Calculated properties

transition-state theory on PBEsol predicts that an isolated In adatom on Zr(0001) (remark: the same calculation in r2SCAN+rVV10 missed its lab check on barriers; only a scale, as the barrier is under 3 kT) has a single-path hopping rate in the most favourable direction at 100 °C of 1.3e+11 s⁻¹, a single-path hopping rate in the most favourable direction at 250 °C of 2.8e+11 s⁻¹ and a single-path hopping rate in the most favourable direction at 400 °C of 4.2e+11 s⁻¹. transition-state theory on PBEsol with r²SCAN+rVV10's prefactor predicts that an isolated Ir adatom on monolayer WSe₂ under 3% biaxial tensile strain (remark: the same calculation in r2SCAN+rVV10 missed its lab check on barriers) has a single-path hopping rate in the most favourable direction at 25 °C of 1e-14 s⁻¹, a single-path hopping rate in the most favourable direction at 100 °C of 2.8e-09 s⁻¹, a single-path hopping rate in the most favourable direction at 250 °C of 0.0046 s⁻¹ and a single-path hopping rate in the most favourable direction at 400 °C of 13 s⁻¹. transition-state theory on PBEsol with r²SCAN+rVV10's prefactor gives one Pt atom adsorbed on the Cu(110) slab with an applied equibiaxial tensile strain of 1.5% (remark: not checked against measurements) a single-path hopping rate in the most favourable direction at 25 °C of 4300 s⁻¹, a single-path hopping rate in the most favourable direction at 100 °C of 230000 s⁻¹, a single-path hopping rate in the most favourable direction at 250 °C of 2.2e+07 s⁻¹ and a single-path hopping rate in the most favourable direction at 400 °C of 2.7e+08 s⁻¹. transition-state theory on r²SCAN+rVV10 gives a single H adatom on monolayer MoTe2 (remark: this method missed its lab check on barriers; the program warned about an electronic state; may depend on the cell and k-mesh) a single-path hopping rate in the most favourable direction at 25 °C of 1.7e-05 s⁻¹, a single-path hopping rate in the most favourable direction at 100 °C of 0.067 s⁻¹, a single-path hopping rate in the most favourable direction at 250 °C of 870 s⁻¹ and a single-path hopping rate in the most favourable direction at 400 °C of 170000 s⁻¹. transition-state theory on r²SCAN+rVV10 gives an adsorbed W monomer on a pseudomorphic Nb double layer on Mo(110) (remark: not checked against measurements; the added element's arrangement is assumed) a single-path hopping rate in the most favourable direction at 25 °C of 340000 s⁻¹, a single-path hopping rate in the most favourable direction at 100 °C of 7.3e+06 s⁻¹, a single-path hopping rate in the most favourable direction at 250 °C of 2.4e+08 s⁻¹ and a single-path hopping rate in the most favourable direction at 400 °C of 1.7e+09 s⁻¹. transition-state theory on PBEsol with r²SCAN+rVV10's prefactor predicts that a single Cl adatom on Al(100) (remark: the same calculation in r2SCAN+rVV10 missed its lab check on barriers) has a single-path hopping rate in the most favourable direction at 25 °C of 7.7e+10 s⁻¹. transition-state theory on r²SCAN+rVV10 with PBEsol's prefactor gives a single Mn adatom on Rh(111) with both in-plane lattice constants reduced by 1.5% (remark: not checked against measurements; the slab's magnetism may be an artefact) a single-path hopping rate in the most favourable direction at 25 °C of 3.5e+10 s⁻¹ and a single-path hopping rate in the most favourable direction at 100 °C of 8e+10 s⁻¹. transition-state theory on HSE06//r²SCAN+rVV10 with r²SCAN+rVV10's prefactor gives an isolated Cl atom on bare Si(100) with tilted surface dimers in p(2×2) order (remark: the same calculation in r2SCAN+rVV10 missed its lab check on barriers) a single-path hopping rate in the most favourable direction at 25 °C of 1.8e-10 s⁻¹, a single-path hopping rate in the most favourable direction at 100 °C of 5.5e-06 s⁻¹, a single-path hopping rate in the most favourable direction at 250 °C of 0.70 s⁻¹ and a single-path hopping rate in the most favourable direction at 400 °C of 470 s⁻¹.